DFT results

GdSnAl3 [I4mm] by GGA-PBEsol (remark: without LO-TO splitting) => highest optical phonon frequency at Γ 346 cm⁻¹